half-Heusler MgPdSb (space group F$\bar{4}$3m)
functional: r2SCAN
root-mean-square displacement of Mg along one axis at 0 K: 0.060 angstrom
root-mean-square displacement of Pd along one axis at 0 K: 0.040 angstrom
root-mean-square displacement of Sb along one axis at 0 K: 0.036 angstrom